r²SCAN predicts that the 17 O atoms (those within 4 Å of the defect) at an O vacancy holding one H (charge -1; as H on metal; the missing O was bonded to 3 Ga; nearest metals Ga at 1.3 Å, Ga at 1.6 Å, Ga at 2.6 Å, Ga at 3.5 Å and Ga at 3.5 Å) in amorphous Ga$_{2}$O$_{3}$ (remark: not checked against measurements; a learned potential made the glass; metals trap two of the electrons, and in HSE06 such forms are almost never as stable as charge +1; without the cell's charged background, about 0.2 eV higher per unit of positive charge) has an average O 1s XPS binding-energy shift (initial-state approximation, referenced to the same atoms without the defect) of -0.26 eV.

PBEsol on HSE06 geometries gives the model's 20 O atoms bonded to one Al, one Hf and one Zr in the orthorhombic Hf0.5Zr0.5O2 in a stack of orthorhombic Hf$_{0.5}$Zr$_{0.5}$O$_{2}$(100)/amorphous Al$_{2}$O$_{3}$ stack (remark: atoms' shifts narrowly missed their lab check; one small model of the interface; the alloy is an ordered stand-in) a mean initial-state O 1s binding-energy shift (relative to the mean line inside the orthorhombic Hf0.5Zr0.5O2) of -0.27 eV, a lowest initial-state O 1s binding-energy shift (relative to the mean line inside the orthorhombic Hf0.5Zr0.5O2) of -0.62 eV and a highest initial-state O 1s binding-energy shift (relative to the mean line inside the orthorhombic Hf0.5Zr0.5O2) of 0.21 eV.

PBEsol on r²SCAN geometries predicts that the model's 20 O atoms bonded to two Zr and one Hf in the orthorhombic Hf0.5Zr0.5O2 in a stack of W(001)/orthorhombic Hf$_{0.5}$Zr$_{0.5}$O$_{2}$/W(001) stack with 6.0 extra O atoms per nm² (remark: atoms' shifts narrowly missed their lab check; one small model of the interface; the stack has a lower, rebuilt form; the shift's zero is unsure by a few tenths of an eV) has a mean initial-state O 1s binding-energy shift (relative to the mean line 3 to 5.5 Å from the metal in the orthorhombic Hf0.5Zr0.5O2) of -0.27 eV, a lowest initial-state O 1s binding-energy shift (relative to the mean line 3 to 5.5 Å from the metal in the orthorhombic Hf0.5Zr0.5O2) of -0.37 eV and a highest initial-state O 1s binding-energy shift (relative to the mean line 3 to 5.5 Å from the metal in the orthorhombic Hf0.5Zr0.5O2) of -0.08 eV.

r²SCAN gives the 90 O atoms in amorphous mixed oxide of indium, gallium and zinc in the atomic proportions 1:1:2 (quenched, defect-free, sample ID 3) (remark: not checked against measurements; a learned potential made the glass) an initial-state ΔBE(O 1s), avg. of the 3 atoms bonded to 1 In + 2 Zn vs. avg. of all O of -0.42 eV, an initial-state ΔBE(O 1s), avg. of the 7 atoms bonded to 1 In + 3 Zn vs. avg. of all O of -0.01 eV and an initial-state ΔBE(O 1s), avg. of the 4 atoms bonded to 4 Zn vs. avg. of all O of -0.12 eV.

r²SCAN gives the 11 O atoms (those within 4 Å of the defect) at an O vacancy (charge 0; the missing O was bonded to 1 In and 3 Zn; nearest metals Zn at 1.6 Å, In at 1.7 Å, Zn at 1.8 Å, Zn at 2.8 Å and Zn at 3.3 Å) in amorphous InGaZnO$_{4}$ (remark: not checked against measurements; a learned potential made the glass; includes a lasting rearrangement of the glass) an average O 1s XPS binding-energy shift (initial-state approximation, referenced to the same atoms without the defect) of -0.09 eV.

PBEsol on HSE06 geometries gives the model's 6 O atoms bonded to three La in the amorphous La2O3 in a stack of a-La$_{2}$O$_{3}$/a-SiO$_{2}$ stack (remark: atoms' shifts narrowly missed their lab check; one small model of the interface) a ⟨ΔE$_{B}$⟩ of O 1s (initial state, zero at the mean line inside the amorphous La$_{2}$O$_{3}$) of -0.13 eV, a minimum initial-state O 1s core-level shift relative to the mean line inside the amorphous La$_{2}$O$_{3}$ of -0.40 eV and a maximum initial-state O 1s core-level shift relative to the mean line inside the amorphous La$_{2}$O$_{3}$ of 0.01 eV.

PBEsol on r²SCAN geometries gives the model's 40 O atoms bonded to three Zr in the amorphous ZrO2 in a stack of amorphous ZrO$_{2}$ sandwiched between TiN(001) electrodes (remark: atoms' shifts narrowly missed their lab check; one small model of the interface; the stack has a lower, rebuilt form; the shift's zero is unsure by a few tenths of an eV) a mean O 1s initial-state CLS with respect to the average line position 3–5.5 Å from the metal in a-ZrO$_{2}$ of -0.02 eV, a minimum initial-state O 1s core-level shift relative to the mean line in amorphous ZrO$_{2}$ 3 to 5.5 Å from the metal of -0.33 eV and a maximum initial-state O 1s core-level shift relative to the mean line in amorphous ZrO$_{2}$ 3 to 5.5 Å from the metal of 0.25 eV.

r²SCAN gives the 91 O atoms in amorphous mixed oxide of indium, gallium and zinc in the atomic proportions 2:1:2 (quenched, defect-free, sample ID 3) (remark: not checked against measurements; a learned potential made the glass) an initial-state ΔBE(O 1s), avg. of the 4 atoms bonded to 2 Ga + 1 Zn vs. avg. of all O of -0.21 eV, an initial-state ΔBE(O 1s), avg. of the 3 atoms bonded to 2 Ga + 2 Zn vs. avg. of all O of 0.13 eV, an initial-state ΔBE(O 1s), avg. of the 5 atoms bonded to 1 Ga + 3 Zn vs. avg. of all O of 0.27 eV, an initial-state ΔBE(O 1s), avg. of the 4 atoms bonded to 2 In + 1 Ga vs. avg. of all O of -0.18 eV, an average initial-state O 1s binding energy shift of the 11 atoms coordinated by 2 In, 1 Ga and 1 Zn relative to the overall O average of 0.24 eV and an initial-state ΔBE(O 1s), avg. of the 5 atoms bonded to 2 In + 1 Zn vs. avg. of all O of -0.47 eV.

r²SCAN predicts that the 12 O atoms (those within 4 Å of the defect) at an O vacancy holding one H (charge +1; as H on metal; the missing O was bonded to 2 In and 2 Zn; nearest metals Zn at 1.7 Å, In at 2.5 Å, In at 2.7 Å, Zn at 2.8 Å and Ga at 3.1 Å) in amorphous mixed oxide of indium, gallium and zinc in the atomic proportions 5:1:3 (remark: not checked against measurements; a learned potential made the glass; includes a lasting rearrangement of the glass; without the cell's charged background, about 0.2 eV higher per unit of positive charge) has an average O 1s XPS binding-energy shift (initial-state approximation, referenced to the same atoms without the defect) of -0.06 eV.

PBEsol on HSE06 geometries gives the model's 2 O atoms bonded to three Hf and one In in the amorphous HfO2 in a stack of HfO$_{2}$/InAs(001) stack (In-terminated substrate) (remark: atoms' shifts narrowly missed their lab check; one small model of the interface) a ⟨ΔE$_{B}$⟩ of O 1s (initial state, zero at the mean line inside the amorphous HfO$_{2}$) of 0.31 eV, a minimum initial-state O 1s core-level shift relative to the mean line inside the amorphous HfO$_{2}$ of 0.10 eV and a maximum initial-state O 1s core-level shift relative to the mean line inside the amorphous HfO$_{2}$ of 0.52 eV.

r²SCAN predicts that the 12 O atoms (those within 4 Å of the defect) at interstitial H (charge -1; as H on metal; nearest metals Zn at 1.6 Å, Zn at 1.8 Å, Ga at 2.8 Å, Ga at 2.9 Å and Ga at 3.1 Å) in amorphous oxide of Ga and Zn in the atomic ratio 1:2 (remark: not checked against measurements; a learned potential made the glass; usually not the lowest form at this charge; without the cell's charged background, about 0.2 eV higher per unit of positive charge) has an average O 1s XPS binding-energy shift (initial-state approximation, referenced to the same atoms without the defect) of -0.19 eV.

PBEsol on HSE06 geometries predicts that the model's 56 O atoms bonded to two Si in the amorphous SiO2 in a stack of a-Hf$_{0.5}$Zr$_{0.5}$O$_{2}$/a-SiO$_{2}$ stack (remark: atoms' shifts narrowly missed their lab check; one small model of the interface; includes this model's interface dipole) has a ⟨ΔE$_{B}$⟩ of O 1s (initial state, zero at the mean line inside the amorphous Hf$_{0.5}$Zr$_{0.5}$O$_{2}$) of 0.08 eV, a minimum initial-state O 1s core-level shift relative to the mean line inside the amorphous Hf$_{0.5}$Zr$_{0.5}$O$_{2}$ of -0.29 eV and a maximum initial-state O 1s core-level shift relative to the mean line inside the amorphous Hf$_{0.5}$Zr$_{0.5}$O$_{2}$ of 0.55 eV.

r²SCAN gives the 13 O atoms (those within 4 Å of the defect) at interstitial H (charge -1; as H on metal; nearest metals Ga at 1.6 Å, Ga at 2.6 Å, Ga at 3.1 Å, Ga at 3.2 Å and Ga at 3.3 Å) in amorphous oxide of In and Ga in the atomic ratio 1:5 (remark: not checked against measurements; a learned potential made the glass; usually not the lowest form at this charge; without the cell's charged background, about 0.2 eV higher per unit of positive charge) an average O 1s XPS binding-energy shift (initial-state approximation, referenced to the same atoms without the defect) of -0.24 eV.

PBEsol on HSE06 geometries predicts that the model's 3 O atoms bonded to two Si and one Hf in the amorphous HfO2 in a stack of HfO$_{2}$ on (001)-oriented Si (remark: atoms' shifts narrowly missed their lab check; one small model of the interface) has a ⟨ΔE$_{B}$⟩ of O 1s (initial state, zero at the mean line inside the amorphous HfO$_{2}$) of 1.28 eV, a minimum initial-state O 1s core-level shift relative to the mean line inside the amorphous HfO$_{2}$ of 1.05 eV and a maximum initial-state O 1s core-level shift relative to the mean line inside the amorphous HfO$_{2}$ of 1.63 eV.

r²SCAN predicts that the 14 O atoms (those within 4 Å of the defect) at an O vacancy (charge 0; the missing O was bonded to 4 In; nearest metals In at 1.7 Å, In at 2.1 Å, In at 2.5 Å, In at 2.6 Å and Ga at 3.8 Å) in amorphous oxide of In and Ga in the atomic ratio 1:1 (remark: not checked against measurements; a learned potential made the glass; includes a lasting rearrangement of the glass) has an average O 1s XPS binding-energy shift (initial-state approximation, referenced to the same atoms without the defect) of -0.05 eV.

PBEsol on r²SCAN geometries predicts that the model's 3 O atoms bonded to two Hf in the monoclinic HfO2(001) in a stack of TaC(001)/m-HfO$_{2}$(001)/TaC(001) MIM structure (remark: atoms' shifts narrowly missed their lab check; one small model of the interface; the shift's zero is unsure by a few tenths of an eV) has an average oxygen 1s binding-energy shift without final-state effects, measured from the mean line position in monoclinic HfO$_{2}$(001) at a distance of 3 to 5.5 Å from the metal of -0.67 eV, a min ΔE$_{init}$(O 1s) relative to the mean binding energy 3–5.5 Å from the metal in monoclinic HfO$_{2}$(001) of -0.76 eV and a maximum initial-state O 1s core-level shift relative to the mean line in monoclinic HfO$_{2}$(001) at 3 to 5.5 Å from the metal of -0.56 eV.

r²SCAN gives the 14 non-hydroxyl O atoms (those within 4 Å of the defect) at interstitial H (charge -1; as a hydroxyl; nearest metals Ga at 2.2 Å, Zn at 2.2 Å, Ga at 2.5 Å, Zn at 2.6 Å and In at 3.1 Å) in amorphous mixed oxide of indium, gallium and zinc in the atomic proportions 4:2:3 (remark: not checked against measurements; a learned potential made the glass; metals trap two of the electrons, and in HSE06 such forms are almost never as stable as charge +1; includes a lasting rearrangement of the glass; without the cell's charged background, about 0.2 eV higher per unit of positive charge) an average O 1s XPS binding-energy shift (initial-state approximation, referenced to the same atoms without the defect) of -0.21 eV.

r²SCAN gives the 13 O atoms (those within 4 Å of the defect) at an O vacancy (charge +2; the missing O was bonded to 2 In, 1 Ga and 1 Zn; nearest metals In at 2.1 Å, In at 2.3 Å, Ga at 2.4 Å, Zn at 2.9 Å and Ga at 3.3 Å) in amorphous mixed oxide of indium, gallium and zinc in the atomic proportions 3:1:2 (remark: not checked against measurements; a learned potential made the glass; includes a lasting rearrangement of the glass; without the cell's charged background, about 0.2 eV higher per unit of positive charge) an average O 1s XPS binding-energy shift (initial-state approximation, referenced to the same atoms without the defect) of 0.06 eV.

r²SCAN predicts that the 99 O atoms in amorphous mixed oxide of indium, gallium and zinc in the atomic proportions 2:1:1 (quenched, defect-free, sample ID 6) (remark: not checked against measurements; a learned potential made the glass) has an initial-state ΔBE(O 1s), avg. of the 3 atoms bonded to 2 Ga + 1 Zn vs. avg. of all O of 0.38 eV, an initial-state ΔBE(O 1s), avg. of the 15 atoms bonded to 2 In + 1 Ga vs. avg. of all O of -0.15 eV, an average initial-state O 1s binding energy shift of the 13 atoms coordinated by 2 In, 1 Ga and 1 Zn relative to the overall O average of 0.05 eV, an initial-state ΔBE(O 1s), avg. of the 4 atoms bonded to 2 In + 1 Zn vs. avg. of all O of -0.17 eV, an initial-state ΔBE(O 1s), avg. of the 6 atoms bonded to 2 In + 2 Zn vs. avg. of all O of 0.28 eV and an initial-state ΔBE(O 1s), avg. of the 7 atoms bonded to 3 In vs. avg. of all O of -0.43 eV.

r²SCAN predicts that the 11 O atoms (those within 4 Å of the defect) at an O vacancy (charge 0; the missing O was bonded to 1 In and 2 Ga; nearest metals Ga at 1.3 Å, Ga at 1.6 Å, In at 2.2 Å, In at 3.4 Å and Ga at 3.4 Å) in amorphous mixed oxide of indium, gallium and zinc in the atomic proportions 1:4:1 (remark: not checked against measurements; a learned potential made the glass) has an average O 1s XPS binding-energy shift (initial-state approximation, referenced to the same atoms without the defect) of -0.01 eV.

r²SCAN predicts that the 12 O atoms (those within 4 Å of the defect) at an O vacancy (charge +2; the missing O was bonded to 1 In and 2 Ga; nearest metals In at 2.1 Å, Ga at 2.3 Å, Ga at 2.5 Å, Ga at 2.6 Å and Ga at 3.5 Å) in amorphous mixed oxide of indium, gallium and zinc in the atomic proportions 2:3:1 (remark: not checked against measurements; a learned potential made the glass; without the cell's charged background, about 0.2 eV higher per unit of positive charge) has an average O 1s XPS binding-energy shift (initial-state approximation, referenced to the same atoms without the defect) of -0.11 eV.

r²SCAN predicts that the 13 O atoms (those within 4 Å of the defect) at an O vacancy (charge 0; the missing O was bonded to 1 In and 2 Ga; nearest metals Ga at 1.4 Å, Ga at 2.0 Å, In at 2.1 Å, Ga at 3.4 Å and Ga at 3.4 Å) in amorphous oxide of In and Ga in the atomic ratio 1:2 (remark: not checked against measurements; a learned potential made the glass) has an average O 1s XPS binding-energy shift (initial-state approximation, referenced to the same atoms without the defect) of -0.01 eV.

r²SCAN gives the 10 O atoms (those within 4 Å of the defect) at an O vacancy (charge 0; the missing O was bonded to 1 In and 3 Ga; nearest metals Ga at 1.4 Å, Ga at 1.5 Å, Ga at 2.4 Å, In at 2.4 Å and Ga at 3.2 Å) in amorphous mixed oxide of indium, gallium and zinc in the atomic proportions 1:3:2 (remark: not checked against measurements; a learned potential made the glass) an average O 1s XPS binding-energy shift (initial-state approximation, referenced to the same atoms without the defect) of 0.06 eV.

r²SCAN gives the 13 O atoms (those within 4 Å of the defect) at an O vacancy holding one H (charge +1; as H on metal; the missing O was bonded to 1 Ga and 3 Zn; nearest metals Zn at 1.7 Å, Zn at 1.9 Å, Zn at 2.1 Å, Ga at 2.7 Å and In at 3.5 Å) in amorphous mixed oxide of indium, gallium and zinc in the atomic proportions 1:2:1 (remark: not checked against measurements; a learned potential made the glass; without the cell's charged background, about 0.2 eV higher per unit of positive charge) an average O 1s XPS binding-energy shift (initial-state approximation, referenced to the same atoms without the defect) of 0.20 eV.

r²SCAN predicts that the 11 O atoms (those within 4 Å of the defect) at an O vacancy (charge 0; the missing O was bonded to 2 In, 1 Ga and 1 Zn; nearest metals Ga at 1.3 Å, In at 2.0 Å, In at 2.4 Å, Zn at 2.5 Å and In at 3.5 Å) in amorphous mixed oxide of indium, gallium and zinc in the atomic proportions 4:1:1 (remark: not checked against measurements; a learned potential made the glass) has an average O 1s XPS binding-energy shift (initial-state approximation, referenced to the same atoms without the defect) of 0.09 eV.

r²SCAN predicts that the 12 O atoms (those within 4 Å of the defect) at an O vacancy (charge 0; the missing O was bonded to 1 In and 3 Zn; nearest metals In at 1.7 Å, Zn at 1.7 Å, Zn at 1.7 Å, Zn at 2.6 Å and Zn at 3.3 Å) in amorphous In-Zn oxide (In:Zn = 1:1) (remark: not checked against measurements; a learned potential made the glass) has an average O 1s XPS binding-energy shift (initial-state approximation, referenced to the same atoms without the defect) of 0.01 eV.

PBEsol on HSE06 geometries gives the model's 4 O atoms bonded to three Ga and one In in the amorphous InGa3Zn2O8 in a stack of amorphous HfO2 on amorphous InGa3Zn2O8 (remark: atoms' shifts narrowly missed their lab check; one small model of the interface) a ⟨ΔE$_{B}$⟩ of O 1s (initial state, zero at the mean line inside the amorphous InGa$_{3}$Zn$_{2}$O$_{8}$) of 0.18 eV, a minimum initial-state O 1s core-level shift relative to the mean line inside the amorphous InGa$_{3}$Zn$_{2}$O$_{8}$ of 0.00 eV and a maximum initial-state O 1s core-level shift relative to the mean line inside the amorphous InGa$_{3}$Zn$_{2}$O$_{8}$ of 0.42 eV.

r²SCAN predicts that the 10 non-hydroxyl O atoms (those within 4 Å of the defect) at interstitial H (charge +1; as a hydroxyl; nearest metals Zn at 2.5 Å, In at 2.5 Å, Ga at 2.6 Å, Zn at 2.7 Å and Zn at 3.0 Å) in amorphous mixed oxide of indium, gallium and zinc in the atomic proportions 5:1:6 (remark: not checked against measurements; a learned potential made the glass; includes a lasting rearrangement of the glass; without the cell's charged background, about 0.2 eV higher per unit of positive charge) has an average O 1s XPS binding-energy shift (initial-state approximation, referenced to the same atoms without the defect) of 0.06 eV.

PBEsol on r²SCAN geometries gives the model's 2 O atoms bonded to three Al and one Ti in the amorphous Al2O3 in a stack of amorphous Al$_{2}$O$_{3}$ film with TiN(001) top and bottom electrodes and 5.2 × 10¹⁴ cm⁻² of extra oxygen (remark: atoms' shifts narrowly missed their lab check; one small model of the interface; the stack has a lower, rebuilt form; the shift's zero is unsure by a few tenths of an eV) a mean O 1s initial-state CLS with respect to the average line position 3–5.5 Å from the metal in a-Al$_{2}$O$_{3}$ of 0.64 eV, a minimum initial-state O 1s core-level shift relative to the mean line in amorphous Al$_{2}$O$_{3}$ 3 to 5.5 Å from the metal of 0.51 eV and a maximum initial-state O 1s core-level shift relative to the mean line in amorphous Al$_{2}$O$_{3}$ 3 to 5.5 Å from the metal of 0.77 eV.

r²SCAN predicts that the 13 O atoms (those within 4 Å of the defect) at an O vacancy (charge 0; the missing O was bonded to 1 In and 2 Zn; nearest metals Zn at 1.6 Å, Zn at 1.7 Å, In at 1.9 Å, Zn at 3.0 Å and Zn at 3.0 Å) in amorphous mixed oxide of indium, gallium and zinc in the atomic proportions 1:3:6 (remark: not checked against measurements; a learned potential made the glass) has an average O 1s XPS binding-energy shift (initial-state approximation, referenced to the same atoms without the defect) of 0.03 eV.

r²SCAN gives the 18 non-hydroxyl O atoms (those within 4 Å of the defect) at an O vacancy holding two H (charge +2; as one H on metal and a hydroxyl; the missing O was bonded to 2 In, 1 Ga and 1 Zn; nearest metals In at 2.1 Å, Zn at 2.2 Å, In at 2.2 Å, Ga at 2.4 Å and Ga at 3.7 Å) in amorphous mixed oxide of indium, gallium and zinc in the atomic proportions 10:1:1 (remark: not checked against measurements; a learned potential made the glass; without the cell's charged background, about 0.2 eV higher per unit of positive charge) an average O 1s XPS binding-energy shift (initial-state approximation, referenced to the same atoms without the defect) of 0.21 eV.

r²SCAN gives the 13 O atoms (those within 4 Å of the defect) at an O vacancy (charge 0; the missing O was bonded to 2 In and 2 Zn; nearest metals In at 2.0 Å, Zn at 2.0 Å, Zn at 2.1 Å, In at 2.4 Å and Zn at 3.4 Å) in amorphous oxide of In and Zn in the atomic ratio 1:2 (remark: not checked against measurements; a learned potential made the glass; it may ionize in a larger cell) an average O 1s XPS binding-energy shift (initial-state approximation, referenced to the same atoms without the defect) of 0.16 eV.